First-principles data

| compound | symmetry | system | theory | remark | result |
|---|---|---|---|---|---|
| Al3Sc | Pm-3m | randomly placed Sc atoms on Al sites, 2.9 per 100 lattice sites, or 4% of the Al sites | r²SCAN on PBEsol geometries | - | rough share of the projected density of states at the Fermi level (on Sc) 77 %; rough share of the projected density of states at the Fermi level (on Al) 23 % |
| cubic AlRh | Pm-3m | random vacancies on the Rh sublattice, defect-to-lattice-site ratio 2.8:100, corresponding to 6% of the rhodium positions | r²SCAN on PBEsol geometries | - | rough share of the projected density of states at the Fermi level (on Rh) 94 %; rough share of the projected density of states at the Fermi level (on Al) 6 % |
| WSi2 | I4/mmm | randomly placed W atoms on Si sites, 3.2 per 100 lattice sites, or 5% of the Si sites | r²SCAN on PBEsol geometries | - | rough share of the projected density of states at the Fermi level (on W) 83 %; rough share of the projected density of states at the Fermi level (on Si) 17 % |
| hexagonal NTa | P-6m2 | oxygen atoms randomly occupying nitrogen lattice sites, defect-to-lattice-site ratio 5.9:100, corresponding to 12% of the nitrogen positions | r²SCAN on PBEsol geometries | - | rough share of the projected density of states at the Fermi level (on Ta) 93 %; rough share of the projected density of states at the Fermi level (on N) 5 %; rough share of the projected density of states at the Fermi level (on O) 2 % |
| cubic OsSi | Pm-3m | osmium atoms randomly occupying silicon lattice sites, defect-to-lattice-site ratio 6.1:100, corresponding to 12% of the silicon positions | r²SCAN on PBEsol geometries | run without spin, though such a defect may be magnetic | rough share of the projected density of states at the Fermi level (on Si) 8 %; rough share of the projected density of states at the Fermi level (on Os) 92 % |
| Al3Zr | Pm-3m | antisite disorder, long-range order parameter 0.74, where 1 is ordered and 0 random | r²SCAN on PBEsol geometries | - | rough share of the projected density of states at the Fermi level (on Zr) 73 %; rough share of the projected density of states at the Fermi level (on Al) 27 % |
| cubic Cu | Fm-3m | chlorine atoms randomly occupying copper lattice sites, 2.9 defects per 100 lattice sites | r²SCAN on PBEsol geometries | - | rough share of the projected density of states at the Fermi level (on Cu) 98 %; rough share of the projected density of states at the Fermi level (on Cl) 2 % |
| orthorhombic LuSi | Cmcm | random vacancies on the Lu sublattice, defect-to-lattice-site ratio 6.2:100, corresponding to 12% of the lutetium positions | r²SCAN on PBEsol geometries | - | rough share of the projected density of states at the Fermi level (on Lu) 85 %; rough share of the projected density of states at the Fermi level (on Si) 15 % |
| hexagonal Si2Ta | P6222 | random vacancies on the Si sublattice, defect-to-lattice-site ratio 12.2:100, corresponding to 18% of the silicon positions | r²SCAN on PBEsol geometries | - | rough share of the projected density of states at the Fermi level (on Ta) 85 %; rough share of the projected density of states at the Fermi level (on Si) 15 % |
| cubic AlNi | Pm-3m | aluminum atoms randomly occupying nickel lattice sites, defect-to-lattice-site ratio 2.8:100, corresponding to 6% of the nickel positions | r²SCAN on PBEsol geometries | - | rough share of the projected density of states at the Fermi level (on Ni) 90 %; rough share of the projected density of states at the Fermi level (on Al) 10 % |
| cubic CTi | Fm-3m | silicon atoms randomly occupying titanium lattice sites, defect-to-lattice-site ratio 2.9:100, corresponding to 6% of the titanium positions | r²SCAN on PBEsol geometries | - | rough share of the projected density of states at the Fermi level (on Ti) 65 %; rough share of the projected density of states at the Fermi level (on C) 35 %; rough share of the projected density of states at the Fermi level (on Si) 1 % |
| NiSi2 | Fm-3m | randomly placed interstitial C atoms, 5.8 per 100 lattice sites | r²SCAN on PBEsol geometries | many defects may have changed form on relaxing; not fully relaxed | rough share of the projected density of states at the Fermi level (on Ni) 65 %; rough share of the projected density of states at the Fermi level (on Si) 32 %; rough share of the projected density of states at the Fermi level (on C) 3 % |
| hexagonal Co | P63/mmc | randomly located oxygen interstitial defects (O_i), 6.2 defects per 100 lattice sites, initialized ferromagnetically | PBEsol | - | rough share of the projected density of states at the Fermi level (on Co) 98 %; rough share of the projected density of states at the Fermi level (on O) 2 % |
| Ni2Si | Pnma | randomly placed Ni atoms on Si sites, 6.2 per 100 lattice sites, or 19% of the Si sites | r²SCAN on PBEsol geometries | - | rough share of the projected density of states at the Fermi level (on Si) 3 %; rough share of the projected density of states at the Fermi level (on Ni) 97 % |
| cubic AlPd | P213 | palladium atoms randomly occupying aluminum lattice sites, defect-to-lattice-site ratio 6.2:100, corresponding to 12% of the aluminum positions | r²SCAN on PBEsol geometries | - | rough share of the projected density of states at the Fermi level (on Al) 12 %; rough share of the projected density of states at the Fermi level (on Pd) 88 % |
| tetragonal MoSi2 | I4/mmm | germanium atoms randomly occupying silicon lattice sites, defect-to-lattice-site ratio 3.2:100, corresponding to 5% of the silicon positions | r²SCAN on PBEsol geometries | - | rough share of the projected density of states at the Fermi level (on Mo) 84 %; rough share of the projected density of states at the Fermi level (on Si) 14 %; rough share of the projected density of states at the Fermi level (on Ge) 1 % |
| cubic HfN | Fm-3m | titanium atoms randomly occupying hafnium lattice sites, defect-to-lattice-site ratio 2.9:100, corresponding to 6% of the hafnium positions | r²SCAN on PBEsol geometries | - | rough share of the projected density of states at the Fermi level (on Hf) 71 %; rough share of the projected density of states at the Fermi level (on N) 16 %; rough share of the projected density of states at the Fermi level (on Ti) 13 % |
| orthorhombic Al3Ni5 | Cmmm | random vacancies on the Al sublattice, defect-to-lattice-site ratio 6.2:100, corresponding to 17% of the aluminum positions | r²SCAN on PBEsol geometries | - | rough share of the projected density of states at the Fermi level (on Al) 3 %; rough share of the projected density of states at the Fermi level (on Ni) 97 % |
| Rh | Fm-3m | randomly placed interstitial H atoms, 12.0 per 100 lattice sites | r²SCAN on PBEsol geometries | - | rough share of the projected density of states at the Fermi level (on Rh) 100 %; rough share of the projected density of states at the Fermi level (on H) 0.0 % |
| WC | P-6m2 | randomly placed Si atoms on W sites, 2.9 per 100 lattice sites, or 6% of the W sites | r²SCAN on PBEsol geometries | - | rough share of the projected density of states at the Fermi level (on W) 82 %; rough share of the projected density of states at the Fermi level (on C) 17 %; rough share of the projected density of states at the Fermi level (on Si) 1 % |
| amorphous-phase Ti3Al | - | generated by melt quenching | r²SCAN on PBEsol geometries | a learned potential made the glass | rough share of the projected density of states at the Fermi level (on Ti) 99 %; rough share of the projected density of states at the Fermi level (on Al) 1 % |
| amorphous-phase V3Si | - | generated by melt quenching | r²SCAN on PBEsol geometries | a learned potential made the glass | rough share of the projected density of states at the Fermi level (on V) 99 %; rough share of the projected density of states at the Fermi level (on Si) 1 % |
| cubic Al | Fm-3m | silicon atoms randomly occupying aluminum lattice sites, 12.0 defects per 100 lattice sites | r²SCAN on PBEsol geometries | - | rough share of the projected density of states at the Fermi level (on Al) 82 %; rough share of the projected density of states at the Fermi level (on Si) 18 % |
| amorphous Ir65P35 | - | melt-quenched | r²SCAN on PBEsol geometries | a learned potential made the glass | rough share of the projected density of states at the Fermi level (on Ir) 94 %; rough share of the projected density of states at the Fermi level (on P) 6 % |